{"compound": "clean (110) surface of tungsten", "system": "surface W atom (bonded to 2 H and 10 W; level with the adsorbate-free surface's top heavy atom) beside the adsorbed product of the step H2 → H* + H* (H2 dissociates at a bond to H), at a coverage of 0.88/nm²", "method": "PBEsol ΔSCF on r²SCAN+rVV10 geometries", "remark": "its lab check passed, but had no case like this; the product may have lower forms", "E_B(W 4f7/2) (E_F = 0, calibrated to one experimental line) [eV]": 31.25, "W 4f7/2 CLS relative to the substrate component [eV]": -0.14}